DFT results

| compound | symmetry | functional | bulk modulus [GPa] |
|---|---|---|---|
| rhombohedral YRh4GaSn2 intermetallic | #166 | r2SCAN | 132 |
| triclinic Cu3ZnF8 (copper zinc fluoride) | #1 | r2SCAN | 44 |